compound, symmetry, theory, remark, E_form [eV atom⁻¹]
GaBC, #187, MACE-MPA-0 (machine-learned potential), doubtful: it relaxed to a cell whose proportions differ from the given one's by over 8%, 0.18